Computed values

Within r²SCAN, amorphous TiZnTaOx (Ti:Zn:Ta = 58:27:15) (remark: a learned potential made the glass) is found to have a total dielectric constant (electronic + ionic) of 23.4. amorphous YHfAlOx (Y:Hf:Al = 39:31:30) was studied in r²SCAN (remark: a learned potential made the glass), where its total dielectric constant (electronic + ionic) equals 16.6. amorphous SnInGaZnOx (Sn:In:Ga:Zn = 44:29:14:13) was studied in r²SCAN (remark: a learned potential made the glass), where its total dielectric constant (electronic + ionic) equals 14.9. amorphous Si-Mg-Y-O-N (cation ratio Si:Mg:Y = 58:33:9, N/(N+O) = 0.4) was studied in r²SCAN (remark: a learned potential made the glass), where its total dielectric constant (electronic + ionic) equals 9.61. Within r²SCAN, amorphous tantalum strontium oxide (Sr/(Ta+Sr) = 0.21) (remark: a learned potential made the glass) is found to have a total dielectric constant (electronic + ionic) of 17.0. Within r²SCAN, amorphous Ge–As–Se (35 at.% Ge, 5 at.% As and 60 at.% Se) (remark: a learned potential made the glass) is found to have a total dielectric constant (electronic + ionic) of 10.4. Within r²SCAN, amorphous Ge–As–Sb–S (6 at.% Ge, 14 at.% As, 16 at.% Sb and 64 at.% S) (remark: a learned potential made the glass) is found to have a total dielectric constant (electronic + ionic) of 11.1. amorphous AlZrBaSiOx (Al:Zr:Ba:Si = 70:12:11:7) was studied in r²SCAN (remark: a learned potential made the glass), where its total dielectric constant (electronic + ionic) equals 9.88. amorphous AlPbSiOx (Al:Pb:Si = 65:25:10) was studied in r²SCAN (remark: a learned potential made the glass), where its total dielectric constant (electronic + ionic) equals 10.1. Within r²SCAN, amorphous Ge–As–Se–S (13 at.% Ge, 26 at.% As, 35 at.% Se and 26 at.% S) (remark: a learned potential made the glass) is found to have a total dielectric constant (electronic + ionic) of 9.69. Within r²SCAN, amorphous 92SiO2-8TiO2 (mol%) (remark: a learned potential made the glass) is found to have a total dielectric constant (electronic + ionic) of 4.12. Within r²SCAN, amorphous HfLaYZrOx (Hf:La:Y:Zr = 35:24:21:20) (remark: a learned potential made the glass) is found to have a total dielectric constant (electronic + ionic) of 21.7. amorphous Al-La-B-O-N (cation ratio Al:La:B = 65:21:14, N/(N+O) = 0.42) was studied in r²SCAN (remark: a learned potential made the glass), where its total dielectric constant (electronic + ionic) equals 12.7. amorphous Si-Y-Al-O-N (cation ratio Si:Y:Al = 76:17:7, N/(N+O) = 0.62) was studied in r²SCAN (remark: a learned potential made the glass), where its total dielectric constant (electronic + ionic) equals 10.5. Within r²SCAN, amorphous ZnGaSnSiOx (Zn:Ga:Sn:Si = 42:25:21:12) (remark: a learned potential made the glass) is found to have a total dielectric constant (electronic + ionic) of 12.5. amorphous Ta90Hf10 oxide was studied in r²SCAN (remark: a learned potential made the glass), where its total dielectric constant (electronic + ionic) equals 18.1.